1L-MoS2 after adsorption of 11.5 F/nm², 1.40 nm² cell by r2SCAN+rVV10 (remark: a rebuilt layer, which a real surface needn't reach; its electronic state is in doubt) → vacuum level shift relative to the unmodified surface, referenced to the electrostatic potential deep in the slab 0.44 eV